{"formula": "am-InGaZnO4", "case": "Zn atom (neighbours O at 1.90, 1.97 and 2.03 Å; H at 1.71 Å; nearest metal Ga at 2.93 Å; 1.71 Å from the defect) at an O vacancy holding two H (charge 0; as two H on metals; the missing O was bonded to 2 In, 1 Ga and 1 Zn; nearest metals In at 2.1 Å, Zn at 2.2 Å, Ga at 2.3 Å, In at 2.6 Å and Zn at 3.0 Å)", "xc": "HSE06 ΔSCF on r²SCAN geometries", "remark": "not checked against measurements; a learned potential made the glass", "Zn 2p core-level shift (CLS) from the mean Zn binding energy in the pristine film [eV]": 0.26}